amorphous InGaO_x (In/Ga = 1/5), O atom (bonded to 3 Ga; 3.79 Å from the defect) at an O vacancy (charge +2; the missing O was bonded to 3 Ga; nearest metals Ga at 2.1 Å, Ga at 2.4 Å, Ga at 3.0 Å, Ga at 3.1 Å and Ga at 3.6 Å) | r2SCAN (remark: such values missed their lab check; a learned potential made the glass; includes a lasting rearrangement of the glass) | C_Q (e²qQ/h) of ¹⁷O: 5.00 MHz | quadrupolar asymmetry: 0.69
melt-quenched amorphous InGaZnO4 (quench rate 3 K/ps), O atom (bonded to 2 In and 2 Zn; 3.99 Å from the defect) at an O vacancy holding one H (charge -1; as H on metal; the missing O was bonded to 2 Ga and 2 Zn; nearest metals Ga at 1.6 Å, Zn at 1.7 Å, Zn at 2.0 Å, Ga at 2.5 Å and Zn at 3.4 Å) | HSE06 on r2SCAN geometries (remark: such values missed their lab check; a learned potential made the glass; it may ionize in a larger cell; metals trap two of the electrons, and in HSE06 such forms are almost never as stable as charge +1) | C_Q (e²qQ/h) of ¹⁷O: -1.79 MHz
amorphous InGaO_x (In/Ga = 1/1), O atom (bonded to 2 In and 1 Ga; 3.10 Å from the defect) at an O vacancy holding one H (charge +1; as H on metal; the missing O was bonded to 1 In and 2 Ga; nearest metals Ga at 1.6 Å, In at 2.2 Å, Ga at 2.8 Å, In at 3.4 Å and Ga at 3.6 Å) | HSE06 on r2SCAN geometries (remark: such values missed their lab check; a learned potential made the glass; includes a lasting rearrangement of the glass) | C_Q (e²qQ/h) of ¹⁷O: 4.93 MHz
amorphous In-Ga-Zn oxide (In:Ga:Zn = 1:4:1), O atom (bonded to 1 In and 2 Ga at 1.85 to 2.08 Å), defect-free, quenched sample 3 | r2SCAN (remark: such values missed their lab check; a learned potential made the glass) | C_Q (e²qQ/h) of ¹⁷O: 4.16 MHz | quadrupolar asymmetry: 0.50
amorphous InGaO_x (In/Ga = 2/1), O atom (bonded to 3 In and 1 Ga at 2.04 to 2.32 Å), defect-free, quenched sample 6 | r2SCAN (remark: such values missed their lab check; a learned potential made the glass) | C_Q (e²qQ/h) of ¹⁷O: -2.36 MHz | quadrupolar asymmetry: 0.48
amorphous InZnO_x (In/Zn = 5/1), O atom (bonded to 2 In and 1 Zn; 1.75 Å from the defect) at interstitial H (charge -1; as a hydroxyl; nearest metals In at 2.6 Å, In at 2.6 Å, In at 2.7 Å, Zn at 2.9 Å and In at 2.9 Å) | LAK on r2SCAN geometries (remark: such values missed their lab check; a learned potential made the glass; it may ionize in a larger cell; metals trap two of the electrons, and in HSE06 such forms are almost never as stable as charge +1; includes a lasting rearrangement of the glass) | C_Q (e²qQ/h) of ¹⁷O: 2.87 MHz
amorphous InGaO_x (In/Ga = 1/2), O atom (bonded to 1 In and 2 Ga; 2.60 Å from the defect) at interstitial H (charge -1; as a hydroxyl; nearest metals Ga at 2.5 Å, In at 2.7 Å, Ga at 2.8 Å, Ga at 3.0 Å and In at 3.1 Å) | HSE06 on r2SCAN geometries (remark: such values missed their lab check; a learned potential made the glass; metals trap two of the electrons, and in HSE06 such forms are almost never as stable as charge +1) | C_Q (e²qQ/h) of ¹⁷O: 6.74 MHz
amorphous InZnO_x (In/Zn = 1/2), O atom (bonded to 1 In and 3 Zn; to 1 In and 2 Zn without the defect; 3.73 Å from the defect) at an O vacancy with two H 4.3 Å away (charge 0; as two H on metals; the missing O was bonded to 4 In; the metals nearest to the vacant site are In at 2.2 Å, In at 2.7 Å, In at 2.7 Å, In at 2.9 Å and Zn at 3.0 Å) | r2SCAN (remark: such values missed their lab check; a learned potential made the glass; includes a lasting rearrangement of the glass) | C_Q (e²qQ/h) of ¹⁷O: 1.31 MHz | quadrupolar asymmetry: 0.84
amorphous InZnO_x (In/Zn = 1/5), O atom (bonded to 4 Zn; 2.55 Å from the defect) at an O vacancy with one H 2.7 Å away (charge -1; as H on metal; the missing O was bonded to 4 Zn; the metals nearest to the vacant site are Zn at 1.6 Å, Zn at 1.7 Å, Zn at 1.7 Å, Zn at 2.8 Å and Zn at 3.1 Å) | r2SCAN (remark: such values missed their lab check; a learned potential made the glass; metals trap two of the electrons, and in HSE06 such forms are almost never as stable as charge +1) | C_Q (e²qQ/h) of ¹⁷O: 2.33 MHz | quadrupolar asymmetry: 0.34
amorphous GaZnO_x (Ga/Zn = 1/1), O atom (bonded to 2 Ga and 1 Zn; 3.77 Å from the defect) at an O vacancy holding two H (charge +2; as one H on metal and a hydroxyl; the missing O was bonded to 2 Ga and 1 Zn; nearest metals Ga at 1.5 Å, Zn at 2.4 Å, Ga at 2.5 Å, Zn at 3.1 Å and Zn at 3.3 Å) | LAK on r2SCAN geometries (remark: such values missed their lab check; a learned potential made the glass) | C_Q (e²qQ/h) of ¹⁷O: 4.44 MHz
amorphous multicomponent oxide with In, Ga and Zn cations in a mole ratio of 1:1:2, O atom (bonded to 2 Ga and 1 Zn; 2.59 Å from the defect) at interstitial H (charge -1; as a hydroxyl; nearest metals Zn at 2.5 Å, Ga at 2.5 Å, Zn at 2.6 Å, Ga at 2.7 Å and Zn at 2.8 Å) | r2SCAN (remark: such values missed their lab check; a learned potential made the glass; metals trap two of the electrons, and in HSE06 such forms are almost never as stable as charge +1; includes a lasting rearrangement of the glass) | C_Q (e²qQ/h) of ¹⁷O: 5.16 MHz | quadrupolar asymmetry: 0.61
amorphous multicomponent oxide with In, Ga and Zn cations in a mole ratio of 2:3:1, O atom (bonded to 1 In, 1 Ga and 1 Zn; 3.24 Å from the defect) at interstitial H (charge -1; as a hydroxyl; nearest metals Ga at 2.3 Å, Zn at 2.5 Å, Zn at 2.8 Å, Ga at 2.9 Å and In at 2.9 Å) | r2SCAN (remark: such values missed their lab check; a learned potential made the glass; it may ionize in a larger cell; metals trap two of the electrons, and in HSE06 such forms are almost never as stable as charge +1) | C_Q (e²qQ/h) of ¹⁷O: 4.87 MHz | quadrupolar asymmetry: 0.77
amorphous GaZnO_x (Ga/Zn = 5/1), O atom (bonded to 3 Ga; 3.43 Å from the defect) at interstitial H (charge +1; as a hydroxyl; nearest metals Ga at 2.4 Å, Ga at 2.4 Å, Ga at 2.8 Å, Zn at 2.9 Å and Ga at 3.0 Å) | r2SCAN (remark: such values missed their lab check; a learned potential made the glass) | C_Q (e²qQ/h) of ¹⁷O: 6.28 MHz | quadrupolar asymmetry: 0.14
amorphous GaZnO_x (Ga/Zn = 1/5), O atom (bonded to 4 Zn; 2.90 Å from the defect) at interstitial H (charge -1; as a hydroxyl; nearest metals Ga at 2.4 Å, Zn at 2.4 Å, Zn at 2.8 Å, Zn at 3.0 Å and Zn at 3.1 Å) | LAK on r2SCAN geometries (remark: such values missed their lab check; a learned potential made the glass; metals trap two of the electrons, and in HSE06 such forms are almost never as stable as charge +1; includes a lasting rearrangement of the glass) | C_Q (e²qQ/h) of ¹⁷O: 2.49 MHz
amorphous InZnO_x (In/Zn = 2/1), O atom (bonded to 2 In and 2 Zn; 2.94 Å from the defect) at interstitial H (charge -1; as a hydroxyl; nearest metals Zn at 2.4 Å, Zn at 2.7 Å, Zn at 2.7 Å, In at 2.8 Å and In at 2.9 Å) | HSE06 on r2SCAN geometries (remark: such values missed their lab check; a learned potential made the glass; it may ionize in a larger cell; metals trap two of the electrons, and in HSE06 such forms are almost never as stable as charge +1; includes a lasting rearrangement of the glass) | C_Q (e²qQ/h) of ¹⁷O: -3.27 MHz
amorphous multicomponent oxide with In, Ga and Zn cations in a mole ratio of 2:1:3, O atom (bonded to 2 In and 2 Zn; 3.14 Å from the defect) at an O vacancy holding one H (charge +1; as H on metal; the missing O was bonded to 1 Ga and 3 Zn; nearest metals Zn at 1.8 Å, Zn at 2.0 Å, Zn at 2.3 Å, Ga at 2.9 Å and Zn at 3.4 Å) | HSE06 on r2SCAN geometries (remark: such values missed their lab check; a learned potential made the glass) | C_Q (e²qQ/h) of ¹⁷O: 1.66 MHz
amorphous multicomponent oxide with In, Ga and Zn cations in a mole ratio of 10:1:1, O atom (bonded to 3 In and 1 Zn at 2.01 to 2.20 Å), defect-free, quenched sample 6 | r2SCAN (remark: such values missed their lab check; a learned potential made the glass) | C_Q (e²qQ/h) of ¹⁷O: 4.91 MHz | quadrupolar asymmetry: 0.14
amorphous multicomponent oxide with In, Ga and Zn cations in a mole ratio of 3:2:1, O atom (bonded to 2 In, 1 Ga and 1 Zn at 1.88 to 2.24 Å), defect-free, quenched sample 3 | r2SCAN (remark: such values missed their lab check; a learned potential made the glass) | C_Q (e²qQ/h) of ¹⁷O: -2.62 MHz | quadrupolar asymmetry: 0.75
Ga2O3 in the amorphous state, O atom (bonded to 3 Ga; 3.15 Å from the defect) at an O vacancy with one H 2.6 Å away (charge -1; as H on metal; the missing O was bonded to 4 Ga; the metals nearest to the vacant site are Ga at 1.5 Å, Ga at 1.8 Å, Ga at 2.3 Å, Ga at 2.3 Å and Ga at 3.3 Å) | r2SCAN (remark: such values missed their lab check; a learned potential made the glass; metals trap two of the electrons) | C_Q (e²qQ/h) of ¹⁷O: 4.34 MHz | quadrupolar asymmetry: 0.41
amorphous multicomponent oxide with In, Ga and Zn cations in a mole ratio of 1:3:6, O atom (bonded to 3 Ga; 3.33 Å from the defect) at interstitial H (charge -1; as a hydroxyl; nearest metals Ga at 2.5 Å, Zn at 2.5 Å, In at 3.0 Å, In at 3.0 Å and Ga at 3.0 Å) | HSE06 on r2SCAN geometries (remark: such values missed their lab check; a learned potential made the glass; it may ionize in a larger cell; metals trap two of the electrons, and in HSE06 such forms are almost never as stable as charge +1) | C_Q (e²qQ/h) of ¹⁷O: 5.99 MHz
amorphous multicomponent oxide with In, Ga and Zn cations in a mole ratio of 2:1:2, O atom (bonded to 1 In and 3 Zn; 3.97 Å from the defect) at interstitial H (charge +1; as a hydroxyl; nearest metals Zn at 2.5 Å, Ga at 2.5 Å, Zn at 2.5 Å, In at 2.7 Å and In at 2.7 Å) | HSE06 on r2SCAN geometries (remark: such values missed their lab check; a learned potential made the glass; includes a lasting rearrangement of the glass) | C_Q (e²qQ/h) of ¹⁷O: 3.29 MHz
amorphous In-Zn oxide (In:Zn = 1:3), O atom (bonded to 1 In and 2 Zn; 3.08 Å from the defect) at an O vacancy holding two H (charge 0; as two H on metals; the missing O was bonded to 4 Zn; nearest metals Zn at 1.7 Å, Zn at 2.0 Å, Zn at 2.5 Å, Zn at 3.1 Å and Zn at 3.4 Å) | LAK on r2SCAN geometries (remark: such values missed their lab check; a learned potential made the glass; includes a lasting rearrangement of the glass) | C_Q (e²qQ/h) of ¹⁷O: 5.10 MHz
amorphous GaZnO_x (Ga/Zn = 2/1), O atom (bonded to 2 Ga and 1 Zn; 3.88 Å from the defect) at interstitial H (charge -1; as a hydroxyl; nearest metals Zn at 2.3 Å, Ga at 2.4 Å, Ga at 2.5 Å, Zn at 2.6 Å and Ga at 3.3 Å) | HSE06 on r2SCAN geometries (remark: such values missed their lab check; a learned potential made the glass; it may ionize in a larger cell; metals trap two of the electrons; the sign means little, as η is near 1) | C_Q (e²qQ/h) of ¹⁷O: -5.27 MHz
amorphous Ga-Zn oxide (Ga:Zn = 1:2), O atom (bonded to 1 Ga and 3 Zn; 3.99 Å from the defect) at interstitial H (charge -1; as H on metal; nearest metals Zn at 1.7 Å, Ga at 1.7 Å, Zn at 2.7 Å, Zn at 3.0 Å and Zn at 3.1 Å) | LAK on r2SCAN geometries (remark: such values missed their lab check; a learned potential made the glass; usually not the lowest form at this charge) | C_Q (e²qQ/h) of ¹⁷O: 2.94 MHz
amorphous multicomponent oxide with In, Ga and Zn cations in a mole ratio of 1:1:4, O atom (bonded to 1 Ga and 3 Zn; 3.28 Å from the defect) at interstitial H (charge -1; as H on metal; nearest metals Zn at 1.7 Å, In at 2.0 Å, Zn at 2.8 Å, In at 3.3 Å and Zn at 3.4 Å) | HSE06 on r2SCAN geometries (remark: such values missed their lab check; a learned potential made the glass; usually not the lowest form at this charge) | C_Q (e²qQ/h) of ¹⁷O: -2.82 MHz
amorphous multicomponent oxide with In, Ga and Zn cations in a mole ratio of 5:1:3, O atom (bonded to 4 In; 3.72 Å from the defect) at interstitial H (charge -1; as H on metal; nearest metals In at 1.8 Å, In at 2.0 Å, Zn at 2.5 Å, Zn at 2.7 Å and In at 2.9 Å) | HSE06 on r2SCAN geometries (remark: such values missed their lab check; a learned potential made the glass; usually not the lowest form at this charge) | C_Q (e²qQ/h) of ¹⁷O: -2.84 MHz
amorphous multicomponent oxide with In, Ga and Zn cations in a mole ratio of 4:1:1, O atom (bonded to 2 In and 1 Zn; 1.89 Å from the defect) at interstitial H (charge -1; as a hydroxyl; nearest metals In at 2.5 Å, In at 2.5 Å, Zn at 2.5 Å, In at 2.8 Å and In at 3.0 Å) | r2SCAN (remark: such values missed their lab check; a learned potential made the glass; metals trap two of the electrons, and in HSE06 such forms are almost never as stable as charge +1; includes a lasting rearrangement of the glass) | C_Q (e²qQ/h) of ¹⁷O: 3.59 MHz | quadrupolar asymmetry: 0.26